{"formula": "monoclinic barium strontium calcium selenide (Ba2SrCaSe4)", "sg": "No. 10", "case": "neutral missing Se atom (V(Se)) (next to 3 Ba, 1 Ca and 2 Sr), 32-atom cell, chemical potentials of the pure elements", "xc": "PBEsol", "formation energy [eV]": 4.4}
{"formula": "tetragonal silver copper iodide (AgCu2I4)", "sg": "No. 82", "case": "neutral missing Ag atom (V(Ag)), supercell of 35 atoms", "xc": "GFN1-xTB (tight binding)", "density of states within about 0.4 eV of the Fermi level [states/eV per atom]": 1.511}
{"formula": "Cr3C2", "sg": "R-3c", "case": "(0001) surface, 6.8 Å film", "xc": "LDA", "surface energy [J/m2]": 3.5}
{"formula": "orthorhombic titanium vanadium nitride (TiV3N2)", "sg": "No. 74", "xc": "mBEEF", "remark": "doubtful: it includes the strain energy of another functional's geometry", "formation energy [eV/atom]": -1.0}
{"formula": "tetragonal intermetallic Rh4CoAl5", "sg": "No. 123", "case": "(110) surface plane, 8.3 Å thick film", "xc": "PBEsol", "density of states within about 0.2 eV of the Fermi level [states/eV per atom]": 0.455, "spin polarisation near the Fermi level [%]": -8.11, "largest spin moment on one atom [μB]": 0.218}
{"formula": "triclinic Bi3Sc2SbTe9", "sg": "No. 1", "case": "neutral missing Bi atom (V(Bi)) (site 3 of 3), supercell of 30 atoms", "xc": "r2SCAN+D3(BJ)", "remark": "doubtful: the moment doesn't fit the electron count, so bands are partly filled on this k-mesh", "net spin moment of the cell [μB]": 0.835, "largest spin moment on one atom [μB]": 0.208}
{"formula": "tetragonal Pb2SSe", "sg": "No. 129", "case": "(001) surface plane, 12.3 Å thick film", "xc": "PBEsol", "surface energy [J/m2]": 0.2}
{"formula": "triclinic CaSi2O5", "case": "Si-site Sb (Sb(Si)) (site 5 of 5), 1 of 8 replaced", "xc": "MACE-MPA-0 (machine-learned potential)", "substitution energy [eV]": 6.3}
{"formula": "AuGaSe2", "sg": "P42/m", "case": "neutral Ga vacancy, 32-atom cell", "xc": "HSE06", "computed widest gap near the Fermi level [eV]": 1.449, "computed gap between filled and empty levels [eV]": 0.080, "net spin moment of the cell [μB]": 1, "largest spin moment on one atom [μB]": 0.234}
{"formula": "CdI2-type hafnium disulfide", "case": "Hf-site Gd (Gd(Hf)), 1 of 9 replaced", "xc": "r2SCAN+D3(BJ)", "remark": "doubtful", "net spin moment of the cell [μB]": 6.915, "largest spin moment on one atom [μB]": 6.754}
{"formula": "monoclinic InAuSTe", "sg": "No. 8", "xc": "PBEsol", "bulk modulus [GPa]": 55}
{"formula": "orthorhombic intermetallic Ta4CoNi", "sg": "No. 67", "xc": "r2SCAN", "formation energy [eV/atom]": -0.2}